aqueous [CrO2(C6H7O7)(OH)], tetrahedral, singlet, ligand bound by 1 alcohol O, protonated at carboxyl O ×3; ligand, in any protonation state: citrate by ωB97M-V/SMD//B3LYP-D4 with no outer waters => WBI for Cr–O (ligand alcohol donor) 0.80, minimum Cr=O Wiberg bond order 1.79, Cr–O(oxo) Wiberg bond order (max.) 1.81, Cr–OH Wiberg bond index 0.88